Simulation summary

Formula  Symmetry  Case  expt.  Functional  EA [eV]
trigonal ordered Ga0.75Al0.25As  P3m1  (11-20) slab, t_film = 10.0 Å  -  PBE  3.90
costibite CoSbS  Pmn21  (100) surface, 3.6 Å film  -  PBE  4.58
rock-salt barium sulphide  -  (110) slab, t_film = 13.7 Å  BaS (cubic, Fm-3m): electron affinity = 0.84 eV (800 K)  BLYP+D3(BJ)  1.05
trigonal ordered Cd0.5Hg0.5Se0.5Te0.5  P3m1  (11-20) slab, t_film = 9.1 Å  -  HSEsol  4.15